BCLi (space group P6₃/mmc) / PBEsol+D3(BJ) (remark: doubtful: it includes the strain energy of another functional's geometry) / formation enthalpy -0.43 eV atom⁻¹